Computed values

formula & case & method & remark & apparent barrier (transition state vs. separated reactants) [eV] & activation energy from the adsorbed state [eV] \\
\hline
amorphous SiO2 with 4.1 OH per nm² & reaction O-H* + Hf(OtBu)4 → O-Hf(OtBu)3* + tBuOH (Hf(OtBu)4 = tetrakis(tert-butoxo)hafnium) at a full inhibitor layer of trimethoxy(propyl)silane (bound by Si(nPr)(OMe)3 + H* → SiC5H13O2* + CH4O; 2.8 per nm²), 1.45 nm² cell & ωB97M-V//r2SCAN+rVV10 & not checked against measurements; from a constrained structure, not a true saddle; one patch of a glass that a learned potential made; the slab has a lower form & 3.21 & 4.23 \\